Simulation summary

PET-MAD-S 1.6 (machine-learned potential) run on MgLaPdSi2 (No. 119) finished: G_VRH = 46.98 GPa, VRH Young's modulus = 118.4 GPa, elastic modulus C11 = 136.6 GPa, elastic modulus C12 = 52.36 GPa, elastic modulus C13 = 57.11 GPa, elastic modulus C33 = 133.6 GPa
r2SCAN run on YScTl2Te4 (P2/m), neutral Y vacancy, 32-atom cell finished: theoretical widest DOS gap near the Fermi level EF = 0.612 eV, theoretical E_gap (HOMO-LUMO) = 0.000 eV
HSE06+D3 run on NbSe2H (No. 160) finished: mass density = 6.308 g/cm³, mean nearest-neighbor separation = 2.287 Å, mean separation ⟨d⟩ between niobium and its 3 closest neighbors = 1.956 Å
PBEsol run on Zn2CuAg12 (Immm) finished: formation energy per atom = 0.00 eV/atom
PBEsol+DMFT run on (111) L12 VPd3 surface, 6.6-Å-thick slab finished: maximum PM-phase persistent d-shell moment = 2.456 Bohr magnetons, largest instantaneous d-electron local moment = 2.857 Bohr magnetons
r2SCAN run on (11-20) Ga5N2As2Sb surface (No. 160), 3.7-Å-thick slab finished: mean nearest-neighbor separation = 2.155 Å, height difference between the highest and lowest nuclei in the film = 3.081 Å, separation of the closest pair of atoms = 1.859 Å
HSEsol run on (100) AuSn5P4 surface (No. 139), 3.9-Å-thick slab (remark: doubtful) finished: mean density of states in a window of roughly ±0.2 eV centred on EF = 0.360 states/eV per atom
MACE-MPA-0 (machine-learned potential) run on ZrPt7Ge2 (No. 139) finished: min. optical phonon freq. at Γ (imag. as negative) = 58.53 cm-1
PBEsol run on RbZn4P3 (No. 166), C substituting for P (4-fold site), 1 in every 12 substituted (remark: doubtful) finished: net spin magnetic moment per cell = 0.331 Bohr magnetons, largest local spin magnetic moment μ_spin = 0.025 Bohr magnetons
r2SCAN run on (100) Pd2Te2SeS surface (No. 4), 18.3-Å-thick slab finished: vacuum work function = 4.93 eV
HSE06 run on Na3SbO4 (No. 91) finished: formation energy per atom = -1.66 eV/atom; vs lab value: Na3SbO4 (phase not stated): formation enthalpy = -352 kcal/mol (298 K)
GW (G₀W₀@HSE06) run on Al3BP3As (No. 25), Si substituting for P (next to 2 Al and 2 B), 1 in every 12 substituted finished: theoretical widest DOS gap near the Fermi level EF = 0.618 eV, theoretical E_gap (HOMO-LUMO) = 0.618 eV
PBEsol run on Zr2VSe6, Br substituting for Se in a sheet, 1 in every 24 substituted finished: vacuum work function = 5.46 eV
r2SCAN run on (10-10) Pt2NiAl4 surface (No. 166), 6.0-Å-thick slab finished: mean nearest-neighbor separation = 2.449 Å, height difference between the highest and lowest nuclei in the film = 5.056 Å, separation of the closest pair of atoms = 2.354 Å
r²SCAN+D3(BJ)-ATM run on (100) ZrVSb surface (No. 139), 8.0-Å-thick slab finished: vacuum work function = 4.20 eV
r2SCAN run on CsCl-type RhIn (No. 221), Na substituting for Rh, 1 in every 16 substituted finished: length of lattice vector a = 3.218 Å, average distance from the impurity site to the 8 nearest atoms = 2.841 Å, atomic volume change ΔΩ/Ω0 = 1.259 %
HSE06 run on (010) Ga surface (No. 63), 12.0-Å-thick slab finished: theoretical band gap = 0.00 eV; vs lab value: bulk Ga (phase not stated): band gap = 0 eV (a metal, no gap)
HSE06 run on (10-10) ZrRuAl surface (No. 189), 21.0-Å-thick slab finished: mean density of states in a window of roughly ±0.2 eV centred on EF = 0.509 states/eV per atom
HSE06 run on K3WS4 (No. 217), neutral S-on-W antisite defect, 32-atom supercell, referenced to the pure elements (remark: doubtful: it includes the strain energy of another functional's geometry) finished: formation energy = 2.89 eV
r²SCAN-L run on Hf3Ge (No. 1), neutral vacancy on the Hf sublattice (next to 3 Ge and 10 Hf), Hf-rich case, periodic cell with 32 atoms (remark: doubtful: it includes the strain energy of another functional's geometry) finished: formation energy = 2.92 eV
r²SCAN+D3(BJ)-ATM run on In9Sn2Bi (P4/mmm), neutral In vacancy (site 1 of 4), 24-atom cell finished: mean density of states in a window of roughly ±0.4 eV centred on EF = 0.514 states/eV per atom
r²SCAN+D3(BJ) run on AgBrCl (Cm), sheet, 4 layers finished: mean nearest-neighbor separation = 2.513 Å, z_max − z_min of the atomic positions = 20.30 Å, mean interlayer d-spacing = 5.763 Å
PBEsol run on Cs2NaTiCl6 (Fm-3m) finished: mean density of states in a window of roughly ±0.2 eV centred on EF = 0.734 states/eV per atom, DOS spin polarization near EF = 100 %, G_VRH = 12.81 GPa, VRH Young's modulus = 32.40 GPa, elastic modulus C11 = 44.38 GPa, elastic modulus C12 = 12.23 GPa
EAM (force field) run on Fe2Ni5 (No. 15) finished: min. optical phonon freq. at Γ (imag. as negative) = 116.0 cm-1